* ZnSb₂O₃Cl₂ [Pnma, #62]: r2SCAN+D4 (remark: without LO-TO splitting) top optical phonon 802 cm⁻¹
* LiCuZrS₃ (lithium copper zirconium sulfide) [Cmc2₁, #36]: DFT-r2SCAN (remark: without LO-TO splitting) top optical phonon 349 cm⁻¹
* Ge₂Se₃ [Cmc2₁, #36]: r2SCAN+rVV10 (remark: without LO-TO splitting) top optical phonon 299 cm⁻¹
* Tl2GeF6 [Fm-3m]: DFT-r2SCAN (remark: without LO-TO splitting) top optical phonon 598 cm⁻¹